First-principles data

We ran SevenNet-0 (machine-learned potential) on TiCaH₅ (Imma) (remark: doubtful: it relaxed to a cell whose proportions differ from the given one's by over 8%) and found that its energy of formation is -0.28 eV per atom.
We ran MACE-MPA-0 (machine-learned potential) on AuNiS2 (C2/c) and found that its energy of formation is -0.19 eV per atom.
When GaZnCu₂Te₄ (Ama2) is calculated with MACE-MPA-0 (machine-learned potential), the energy of formation is -0.28 eV per atom.
We ran BEEF-vdW on CuPAsN (I212121) (remark: doubtful: it includes the strain energy of another functional's geometry) and found that its energy of formation is 0.17 eV per atom.
When Cu₃MoTe₄ (P-43m) is calculated with HSE06 (remark: doubtful: it includes the strain energy of another functional's geometry), the energy of formation is -0.13 eV per atom.
When Al₄PtGdGe₂ (R-3m) is calculated with HSE06, the energy of formation is -0.75 eV per atom.
When InCu₂ (C2/m) is calculated with MACE-MPA-0 (machine-learned potential) (remark: doubtful: it relaxed to a cell whose proportions differ from the given one's by over 8%), the energy of formation is 0.07 eV per atom. Measurements on InCu2 (η, P63/mmc) find a formation enthalpy of -24 kJ/mol.
We ran SCAN+rVV10 on PbCdSn2S4 (I4/mmm) (remark: doubtful: it includes the strain energy of another functional's geometry) and found that its energy of formation is -0.53 eV per atom.
We ran PET-OMat-S (machine-learned potential) on SnNiRhCeSb (P4/nmm) and found that its energy of formation is -0.68 eV per atom.
We ran r²SCAN on PdRuZr₄ (P4/mmm) and found that its energy of formation is -0.48 eV per atom.
When SnAl₂Co₂ (P-3m1) is calculated with PBEsol, the energy of formation is -0.33 eV per atom.
When YLaLi₂S₄ (I-4m2) is calculated with r²SCAN, the energy of formation is -2.11 eV per atom.
We ran r²SCAN on Zr2Pd2InAs (I-42d) and found that its energy of formation is -0.82 eV per atom.
When Cd2Hg2SSe3 (P3m1) is calculated with r²SCAN, the energy of formation is -0.48 eV per atom.
We ran PBEsol on Pb3NiO4 (R-3c) and found that its energy of formation is -0.83 eV per atom.
We ran LAK on PbRb₂Te₂ (Ibam) (remark: doubtful: it includes the strain energy of another functional's geometry) and found that its energy of formation is -0.90 eV per atom.